| Formula | Case | Method | Remark | Result |
|---|---|---|---|---|
| an O vacancy with added 2 F near the interface of amorphous SiO2 on amorphous InGaZnO4 | 0.8 Å into the amorphous InGaZnO4 from interface 1 | hybrid DFT (HSE06) | one site in one model; a lower structure may be missing; not checked against measurements | passivation energy gain relative to 2 free F atoms (positive = bound), for a midgap Fermi level in a-InGaZnO₄ 6.59 eV; binding energy of 2 F relative to free atoms (positive = bound), with the Fermi level at the conduction band minimum of amorphous InGaZnO₄ 9.21 eV |
| adsorbate-free amorphous HfO₂ | etch step CH3Cl(g) → CH3 (on 1 O) + Cl (on 1 Hf) (CH3Cl breaking its C-Cl bond), 1.19 nm² surface cell | transition-state theory on r2SCAN+rVV10 | not checked against measurements; one patch of a glass that a learned potential made | log10 of the reaction rate per free site (s⁻¹) from the gas at 1 Torr and 250 °C -1.1; log10 of the reaction rate per free site (s⁻¹) from the gas at 1 Torr and 600 °C 0.2; log10 of the surface reaction rate constant in s⁻¹ at 25 °C, from the adsorbed state -9.2; log10 of the surface reaction rate constant in s⁻¹ at 250 °C, from the adsorbed state 0.0; log10 of the surface reaction rate constant in s⁻¹ at 600 °C, from the adsorbed state 5.0 |
| α-cristobalite SiO₂(101) surface with 4.9 single silanol groups per nm² | Zr atom (in C6H20HfN3O3Zr; bonded to 2 O and 3 N) of the adsorbed product of the step Hf-O-H* + Zr(NMe2)4 → Hf-O-Zr(NMe2)3* + HNMe2 (earlier: HfCl4 binds at O-H and loses Cl as HCl, then H2O replaces the grafted group's Cl with OH, releasing HCl (three times)), adsorbed at a surface density of 0.61 × 10¹⁴ per cm² | HSE06 ΔSCF on r2SCAN+rVV10 geometries | not checked against measurements; the product may have lower forms; less sure for a transition metal in a compound | core-level Zr 3d5/2 binding-energy shift (relative to Zr bonded to 4 N in gaseous Zr(NMe2)4) 0.70 eV |
| elementary step CH₂CC* + * → CHCC* + H* on NiSi₂(111) with Si termination | - | RPBE//rev-vdW-DF2 | not checked against measurements | reaction energy with each species adsorbed separately 0.58 eV |
| β-silicon nitride | Al incorporated on the Si sublattice neighboring C incorporated on the N sublattice, charge +1, spin 1/2, on the N site with 3 Si at a mean 1.73 Å, about C1 symmetry, nucleus: Al with 3 N at 1.78 to 1.79 Å and 1 C at 2.26 Å, part of the defect, 2.26 Å from the atom with the most spin | PBEsol on HSE06 geometries | the isotropic part lacks core polarization | a_iso(²⁷Al) 20.6 MHz; ²⁷Al dipolar hyperfine coupling b (A_∥ = a_iso + 2b) 8.12 MHz |
| a shorted capacitor of wurtzite Al0.67Sc0.33N (0001) on Ti-ended TiN(111) and under Al(111) | 8 cation planes thick, ordered alloy with zigzag chains of the rarer cation, rock-salt TiN and fcc Al strained to fit the film, abrupt single-domain model, at the bottom electrode | LDA on r2SCAN+rVV10 geometries | the same calculation in r2SCAN+rVV10 missed its lab check; the bottom electrode is strained by up to 5.6%; an electrode reconstructed; includes any change in the interface's bonding | change in electron Schottky barrier height on polarization reversal (P away from minus toward the electrode) -1.04 eV |
| polar orthorhombic (Pca21) Hf₀.₅Zr₀.₅O₂ with Mg on 3.12% of the cation sites and compensating vacancies on 1.56% of the O sites | (001)-oriented film at +2% biaxial strain, single Zr₁₆Hf₁₅MgO₆₃ special quasirandom structure | r2SCAN+rVV10 | - | crystal volume per cation-sublattice site 34.47 Å^3; mean anion polar displacement (fluorite reference) 0.248 angstrom; mean in-plane stress (tensile positive) 8.0 GPa |
| amorphous In-Ga-Zn oxide (In:Ga:Zn = 3:1:2) | In atom (bonded to 5 O; 2.81 Å from the defect) at interstitial H (charge -1; as H on metal; nearest metals In at 1.8 Å, Zn at 1.8 Å, In at 2.8 Å, Zn at 2.8 Å and Zn at 3.0 Å) | LAK on r2SCAN geometries | such values missed their lab check, which had only other elements; a learned potential made the glass; usually not the lowest form at this charge; includes a lasting rearrangement of the glass | ¹¹⁵In quadrupolar coupling constant C_Q -271 MHz |
| non-crystalline In–Ga–Zn oxide with [In]:[Ga]:[Zn] = 4:2:3 | Zn atom (bonded to 4 O; 3.23 Å from the defect) at an O vacancy holding one H (charge +1; as H on metal; the missing O was bonded to 1 In, 1 Ga and 1 Zn; nearest metals Ga at 1.8 Å, In at 2.1 Å, Zn at 2.4 Å, In at 3.2 Å and Zn at 3.3 Å) | DFT (r2SCAN) | not checked against measurements; a learned potential made the glass; without the cell's charged background, about 0.2 eV higher per unit of positive charge; with the core hole its sign may differ | initial-state Zn 1s core-level shift (CLS) from the mean Zn binding energy in the defect-free film 0.24 eV; initial-state Zn 1s core-level binding energy shift relative to the same atom in the defect-free structure 0.07 eV |
| amorphous InGaZnO4 | In atom (bonded to 6 O; to 5 O without the defect; 3.20 Å from the defect) at interstitial H (charge -1; as a hydroxyl; nearest metals Ga at 2.4 Å, In at 2.5 Å, In at 2.7 Å, In at 2.9 Å and In at 3.1 Å) | DFT (r2SCAN) | not checked against measurements; a learned potential made the glass; metals trap two of the electrons, and in HSE06 such forms are almost never as stable as charge +1; includes a lasting rearrangement of the glass; without the cell's charged background, about 0.2 eV higher per unit of positive charge; with the core hole its sign may differ | initial-state In 1s core-level shift (CLS) from the mean In binding energy in the defect-free film -0.02 eV; initial-state In 1s core-level binding energy shift relative to the same atom in the defect-free structure 0.15 eV |
| S at the Σ7 (321) symmetric tilt boundary with a [1̄11] tilt axis in bcc molybdenum | interstitial solute, areal density 2.69 nm⁻² | LAK + Landauer transport | the same calculation in r2SCAN missed its lab check on pure metals' clean boundaries; may not be converged | ΔRA relative to the clean boundary 0.29 fΩ m²; area-normalized resistance 1.09 fΩ m²; mean electron reflection probability 55.5 %; Landauer conductance per unit cross-sectional area 0.5087 ×10¹⁵ S/m² |
| HCl-modified α-Al₂O₃(0001) (7.3 molecules/nm² adsorbed on the bare surface) | 1.37 nm² surface cell | r2SCAN+rVV10 | a rebuilt layer, which a real surface needn't reach | mean atoms-in-molecules (AIM) charge by Bader partitioning for added Cl with Al coordination number 1 -0.82 e; ⟨d(Cl–Al)⟩ for added Cl bonded to 1 Al 2.094 angstrom |
| scission of surface-bound Rh(CH₂CHCH)(CO)₂ into surface-bound Rh(CO)₂ and CH₂CHCH on Rh(211) | - | harmonic transition-state theory on optB88-vdW//rev-vdW-DF2 | the same calculation in rev-vdW-DF2 missed its lab check on barriers | base-10 logarithm of the forward reaction rate constant in s⁻¹ at 200 °C 9.5; base-10 logarithm of the forward reaction rate constant in s⁻¹ at 300 °C 10.1; base-10 logarithm of the forward reaction rate constant in s⁻¹ at 400 °C 10.5; log10 k_b (s⁻¹ per site, unit coverages) at 300 °C 10.2 |
| NO adsorbed on Ir(111), with a quarter layer of O in fcc hollows (2×2) | coverage 0.98 per nm², intact | rev-vdW-DF2 | - | shortest interfacial N-Ir bond, adsorbate N to substrate Ir 1.77 angstrom |
| amorphous oxide of indium, gallium and magnesium, metal atomic ratio 1:1:1 | - | DFT (r2SCAN) | a learned potential made the glass; not checked against measurements | Mg coordination number distribution, CN = 4 21 %; Mg coordination number distribution, CN = 5 61 %; Mg coordination number distribution, CN = 6 18 % |
| 4H-silicon carbide | S incorporated on the Si sublattice, at a cubic (k) Si lattice site, total spin moment 1 μB in the +1 charge state and 0 μB in the 0 charge state | DD-r2SCAN + one-dimensional multiphonon theory with HSE06 coupling | the same atoms are lower as another defect; from an extrapolated curve; other routes probably dominate; such values missed their lab check badly, and real capture can be far faster | σ_n(T = 300 K) for direct multiphonon capture of an electron at a defect of charge +1 5.5e-17 cm² |